Simulation summary

Within r²SCAN+rVV10, the (001) facet of Y2RhAl4Ge2 (space group I4/mmm, no. 139) (d_slab = 9.8 Å) (remark: doubtful) is found to have a workfunction of 2.6 eV.

The (11-20) facet of In5P3As2 (space group R-3m, no. 166) (d_slab = 7.8 Å) was studied in r2SCAN, where its workfunction equals 4.9 eV.

Within HSE06, the (010) surface of Sc3Hf2ZrN6 (space group C2/m) (4.8 Å film) is found to have a workfunction of 2.8 eV.

Within HSE06, a (100) thin film of Co2PtNi3Al6 (approximately 12 Å in thickness, {102}-oriented in the parent tetragonal frame, iridium in place of the outermost cobalt) (remark: doubtful) is found to have a workfunction of 4.9 eV.

The (110) facet of Sc3Te4 (space group C2/m, no. 12) (d_slab = 11.6 Å) was studied in HSE12, where its workfunction equals 3.9 eV.

Within r²SCAN+SOC, the (001) facet of MoRh2 (space group Pnma, no. 62) (d_slab = 4.1 Å) is found to have a workfunction of 4.2 eV.

Within PBEsol, the (110) facet of YSc2Al (space group P4mm, no. 99) (d_slab = 4.7 Å) is found to have a workfunction of 3.2 eV.

The (010) facet of Au4CuGa (space group Cmmm, no. 65) (d_slab = 16.3 Å) was studied in r2SCAN, where its workfunction equals 4.8 eV.

The (110) facet of ZrRuNiIn (space group F-43m, no. 216) (d_slab = 6.7 Å) was studied in HSE12s, where its workfunction equals 4.2 eV.

The (100) facet of AuSnAs (space group C2, no. 5) (d_slab = 13.3 Å) was studied in PBEsol, where its workfunction equals 4.8 eV.

The (101) facet of Zr4CoGa (space group P4/mcc, no. 124) (d_slab = 6.2 Å) was studied in r²SCAN+SOC, where its workfunction equals 3.7 eV.

Within r²SCAN+SOC, the (110) surface of ZrTiAg (space group I4mm) (8.7 Å film) is found to have a workfunction of 3.7 eV.

The (100) facet of RhNi3 (space group I4/mmm, no. 139) (d_slab = 5.3 Å) was studied in PBEsol, where its workfunction equals 5.0 eV.

The (010) facet of La8AgGa2 (space group C2/m, no. 12) (d_slab = 7.7 Å) was studied in r2SCAN, where its workfunction equals 3.0 eV.

The (001) facet of Pt5P2 (space group C2/c, no. 15) (d_slab = 11.0 Å) was studied in HSE06, where its workfunction equals 4.8 eV.

Within HSE06, a (100) film of Ti2Pd2Ag (about 15 Å thick (on the ordered crystal's own axes), with Ni for the outermost Pd) (remark: doubtful) is found to have a workfunction of 3.6 eV.

Within r2SCAN, the (001) facet of Ni2HfSi (space group Pmma, no. 51) (d_slab = 18.1 Å) is found to have a workfunction of 4.1 eV.

Within HSE06, the (001) facet of Au5Zn2 (space group C2/c, no. 15) (d_slab = 11.0 Å) is found to have a workfunction of 4.7 eV.

Within mTASK, the (100) facet of BaFeRhAs2 (space group I-4m2, no. 119) (d_slab = 4.0 Å) is found to have a workfunction of 3.8 eV.

Within OFR2, the (001) facet of TiGa2 (space group I41/amd, no. 141) (d_slab = 18.1 Å) is found to have a workfunction of 4.0 eV.

The (110) facet of CuZnBi (space group F-43m, no. 216) (d_slab = 10.9 Å) was studied in r²SCAN+SOC, where its workfunction equals 4.3 eV.

Within BEEF-vdW, the (110) facet of PtSbAs (space group P21/c, no. 14) (d_slab = 8.8 Å) is found to have a workfunction of 4.7 eV.

Within PBEsol, a (100) thin film of Fe2RhAu (approximately 8 Å in thickness, {110}-oriented in the parent tetragonal frame, zinc in place of the outermost gold) is found to have a workfunction of 4.6 eV.

The (11-20) facet of Ta2AlC (space group R3m, no. 160) (d_slab = 6.1 Å) was studied in HSE06, where its workfunction equals 3.8 eV.